## Ru replacing Co at the Σ3 (112)[1-10] symmetrical tilt grain boundary in C1 CoSi2, substituting for Co 2.2 Å from the boundary plane, one solute atom per 1.04 nm²
r2SCAN meta-GGA results
remark: not checked against measurements
segregation energy from a substitutional site in bulk CoSi2 (negative if bound): -0.37 eV

## substitutional Mo on the Si site at the Si-terminated CoSi2(111)/Ta-terminated WC-type TaN(0001) coincidence interface, substituting on the most open Si site, one solute atom per 0.86 nm², matched at 7:12 surface cells, rotated by 10.9°, TaN strained by -2.2% and -2.2%
r2SCAN meta-GGA results
remark: not checked against measurements; an idealized interface, with no sites tried inside the TaN; may depend strongly on the coverage
segregation energy from a substitutional site in bulk CoSi2 (negative if bound): 1.28 eV

## Al substituting for Co at the coincidence interface of Si-terminated CoSi2(111) with N-terminated wurtzite AlN(000-1), substituting for Co 1.1 Å from the interface plane, one solute atom per 1.10 nm², matched at 9:13 surface cells, rotated by 13.9°, AlN strained by 0.7% and 0.7%
r2SCAN meta-GGA results
remark: not checked against measurements; an idealized interface, with no sites tried inside the AlN
segregation energy from a substitutional site in bulk CoSi2 (negative if bound): -1.55 eV